Simulation summary

Crystal, Space group, Case, Method, r2SCAN molecular adsorption energy of H2O [eV]
orthorhombic MnNbB3(0 1 0) slab, "Cmcm, #63", -, DFT (r2SCAN), -0.50
InZr2N MAX phase(10-10) slab, -, -, DFT (r2SCAN), -0.84
orthorhombic Ti3HfN(0 1 0) slab, "Pmn2_1, #31", -, DFT (r2SCAN), -1.17
orthorhombic TaB(0 1 0) slab, "Cmcm, #63", -, DFT (r2SCAN), -1.14
orthorhombic Co2TaB4(1 1 2) slab, "Immm, #71", -, DFT (r2SCAN), -0.98
cubic SnNb(1 0 0) slab, "P2_13, #198", -, DFT (r2SCAN), -0.67
Ta6Nb5, C2/m, (51-1) surface, DFT (r2SCAN), -0.72
tetragonal InHf(1 0 1) slab, "P4/mmm, #123", -, DFT (r2SCAN), -0.82
monoclinic Nb2TiC2(1 0 -1) slab, "C2/c, #15", -, DFT (r2SCAN), -1.01
Pd3Se2, R32, (10-11) surface, DFT (r2SCAN), -0.39
rhombohedral Sn6InTe8(0001) slab, "R-3, #148", -, DFT (r2SCAN), -0.28
monoclinic ordered Hf0.25Ti0.75C(3 1 -1) slab, "C2/m, #12", -, DFT (r2SCAN), -0.79
orthorhombic Ta2ZrB4(1 1 2) slab, "Immm, #71", -, DFT (r2SCAN), -1.11
Y2Cu2Pb, Cmmm, (041) surface, DFT (r2SCAN), -0.98
HfTiAl, P-3m1, (11-20) surface, DFT (r2SCAN), -0.92
Al2Ti5C3 MAX phase(0001) slab, -, -, DFT (r2SCAN), -0.59
monoclinic MnNa2O2(1 0 0) slab, "C2/c, #15", -, DFT (r2SCAN), -0.98
ScTi9N9, P-1, (-121) surface, DFT (r2SCAN), -0.69
Zr2Ni3Si, P63/mmc, (10-10) surface, DFT (r2SCAN), -1.15
Sr3Rh2Sn7, Cmmm, (151) surface, DFT (r2SCAN), -0.81
monoclinic Pd5B2(1 1 -1) slab, "C2/c, #15", -, DFT (r2SCAN), -0.51
V2Mn3Ga, P-3m1, (11-20) surface, DFT (r2SCAN), -0.78
cubic Mn23B6(1 1 1) slab, "Fm-3m, #225", -, DFT (r2SCAN), -0.74
TaNb2B4, Immm, (112) surface, DFT (r2SCAN), -0.95